DFT results

NbF2* on Si-terminated NbSi2(10-12) by rev-vdW-DF2 (remark: the surface itself rearranges) -> shortest bond from adsorbate Nb to surface Si 2.53 Å, shortest bond from adsorbate Nb to surface Nb 3.06 Å, shortest bond from adsorbate F to surface Nb 2.21 Å, longest Nb-F bond length within the adsorbate 2.09 Å